| Compound | System | Method | Remark | Electric quadrupole coupling constant C_Q of the O-17 nucleus [MHz] |
|---|---|---|---|---|
| amorphous InGaZnO₄ with a low mass density of 5.24 g cm⁻³ | O atom (bonded to 2 Ga and 2 Zn at 1.86 to 2.27 Å), defect-free, quenched sample 7 | LAK on r2SCAN geometries | such values missed their lab check; a learned potential made the glass | 2.84 |